DFT results

Formula; Symmetry; Case; Functional; Remark; Result
CuIrWV; Pmmm, No. 47; -; vdW-DF-cx; -; "D(E) averaged from about 0.2 eV below to about 0.2 eV above E_F 0.618 states/eV per atom; mean magnitude of the group velocity on the Fermi surface 4.389 10⁵ m/s"
ZnCdMgO3; P-3m1, No. 164; -2% uniaxial strain along [0001]; PBEsol; without LO-TO splitting; highest Γ-point phonon frequency 589 cm⁻¹